Compound, Space group, Functional, Resistivity times mean free path along worst axis [×10⁻¹⁶ Ω m²]
AuAg5, P-62m, DFT-r2SCAN, 10.5
InNiSm, P-62m, DFT-r2SCAN, 20.9